* Mn3Nb(PO4)6 (R3), (0001) face, top layer Mn, then 3 O, 3 O, 3 P, 3 O and Nb: DFT (r2SCAN) work function 7.32 eV